When the neutral Sc vacancy (13-fold site) in scandium zinc nitride (Sc<sub>3</sub>ZnN) [No. 74] (vs. pure elements, 30 atoms/cell) is calculated with LDA (remark: doubtful: it includes the strain energy of another functional's geometry), the formation enthalpy is 3.51 eV.